With PET-OMat-S (machine-learned potential), we obtain for NbW2Ta (space group Immm) a volume of 17.1 Å³ per atom.
Calculations on Sc4Ge3 (space group I-43d) with DFT (PBEsol) (remark: doubtful: the average over energy may be far from the value at the Fermi level itself, and can even change the other way) yield an electronic density of states near the Fermi level (within about 0.4 eV) of 0.517 states/eV per atom.
With mBEEF, we obtain for substitutional zirconium on the yttrium site in YPdSn (space group P-62m) (16.7% Zr doping) an electronic density of states near the Fermi level (within about 0.4 eV) of 0.359 states/eV per atom.
With mBEEF, we obtain for substitutional silicon on the aluminum site in Cu2Sb-type manganese aluminum germanide (space group P4/nmm) (site fraction 1/8) (remark: doubtful: it includes the strain energy of another functional's geometry) a ΔE_sub of 1.00 eV.
Calculations on the (010) surface of NiIn2 (space group Fddd) (t_film = 9.4 Å) with HSE06 hybrid DFT yield a calculated E_gap of 0.00 eV.
With mBEEF, we obtain for a (001) slab of NiCu (approximately 12 Å thick, with Ag on the outermost Cu sites) an electronic density of states near the Fermi level (within about 0.2 eV) of 0.815 states/eV per atom, a spin polarisation in the vicinity of the Fermi level of -58.74 % and a maximum site-projected spin moment of 0.753 μB.
Calculations on a neutral iridium-on-tantalum antisite defect in Ta2Ir2Au (space group P4/mbm) (30-atom cell, μi = μi(pure element)) with r2SCAN meta-GGA yield an E_f of 1.19 eV.
With HSE12s, we obtain for a neutral aluminum-on-gallium antisite defect (site 2 of 3) in Ga3Al3P5Sb (space group P3m1) (36-atom supercell) a calculated widest band gap in the vicinity of the Fermi level of 0.475 eV and a calculated HOMO-LUMO energy gap ΔEHL of 0.475 eV.